First-principles data

elpasolite caesium silver bismuth bromide
functional: DFT (PBEsol)
length of lattice vector a: 11.19 Å
lab value: a = 11.25 Å (cubic double perovskite, single crystal, 298 K)

WC-type tantalum(IV) carbide (space group P6̄m2, hexagonal), substitutional B on the C site (BC), substitution level 1/18
functional: DFT (PBEsol)
length of lattice vector a: 3.031 Å
unit cell dimension c: 2.869 Å
avg. dopant–NN distance (6 neighbors): 2.309 Å
change in average atomic volume: 0.636 %